First-principles data

- SiSTe (P2_1/c): rev-vdW-DF2 (remark: without LO-TO splitting) ω_max(Γ) 541 cm-1